Calculated properties

Formula; Space group; System; Theory; Remark; Defect formation enthalpy ΔH_f [eV]; lab value
Ba4Rh2AuZn; P-6m2; neutral Au vacancy, 32-atom cell, from the pure elements; PBEsol; -; 1.28; -
Na; No. 229; neutral sodium vacancy, 32-atom cell, from the pure elements; EAM (force field); -; 0.30; Na (bcc, Im-3m): vacancy formation energy 0.39 eV (one of two values listed)
BaZnIn6; P4/mmm; neutral Ba vacancy, 32-atom cell, from the pure elements; LDA; doubtful: it includes the strain energy of another functional's geometry; 3.17; -
Ni3In7; Im-3m; neutral In interstitial, 40-atom cell, Ni-rich; PET-OMat-S (machine-learned potential); -; 2.06; -